Simulation summary

DFT-PBE predicts that ordered Hg0.5Cd0.5Te in Ima2, no. 46 has a ρ_calc of 6.498 g/cm^3, a nearest-neighbor distance averaged over all atoms of 2.862 Å, a lattice constant a of 9.366 Å, a unit-cell parameter b of 9.363 Å and a unit cell dimension c of 13.25 Å.

PBE+D3(BJ) predicts that AlB3As4 in C2/m, no. 12 has a ρ_calc of 4.859 g/cm^3, a nearest-neighbor distance averaged over all atoms of 1.972 Å, a lattice constant a of 24.62 Å, a unit-cell parameter b of 3.305 Å, a unit cell dimension c of 6.114 Å and an angle between the a and c axes of the conventional cell of 99.44 deg.

DFT-PBE gives KLaNb2Se6 in P4/mmm, no. 123 a ρ_calc of 5.288 g/cm^3, a nearest-neighbor distance averaged over all atoms of 2.734 Å, a lattice constant a of 5.098 Å, a unit cell dimension c of 10.12 Å and an average of the 6 shortest interatomic distances from the Nb site of 2.553 Å.

DFT-PBEsol predicts that ordered Sn0.25Si0.25Ge0.5 in P3m1, no. 156 (ordered, space group P3m1, 100% unlike pairs) has a ρ_calc of 4.901 g/cm^3 and a nearest-neighbor distance averaged over all atoms of 2.465 Å.

DFT-r2SCAN gives SiGe9 in Imm2 a ρ_calc of 5.028 g/cm^3, a nearest-neighbor distance averaged over all atoms of 2.434 Å, a lattice constant a of 3.995 Å, a unit-cell parameter b of 19.97 Å, a unit cell dimension c of 5.646 Å and an average of the 4 shortest interatomic distances from the Si site of 2.411 Å.

r²SCAN+D3(BJ) predicts that TiPtSe4 in P2/m, no. 10 has a ρ_calc of 7.057 g/cm^3, a nearest-neighbor distance averaged over all atoms of 2.530 Å, a lattice constant a of 5.919 Å, a unit-cell parameter b of 3.641 Å, a unit cell dimension c of 6.104 Å and an angle between the a and c axes of the conventional cell of 91.26 deg.

DFT-PBE predicts that WTaSiN in Pmm2 has a ρ_calc of 12.63 g/cm^3, a nearest-neighbor distance averaged over all atoms of 2.306 Å, a lattice constant a of 2.811 Å, a unit-cell parameter b of 2.879 Å, a unit cell dimension c of 6.612 Å and an average of the 2 shortest interatomic distances from the Ta site of 2.241 Å.

DFT-PBE predicts that LuInO3 in Pnma, no. 62 has a ρ_calc of 8.751 g/cm^3, a nearest-neighbor distance averaged over all atoms of 2.138 Å, a lattice constant a of 5.710 Å, a unit-cell parameter b of 8.302 Å, a unit cell dimension c of 5.408 Å and a shortest In nearest-neighbor distance of 2.130 Å. As measured, LuInO3 (P63cm) has a density of 8.3 g/cm³.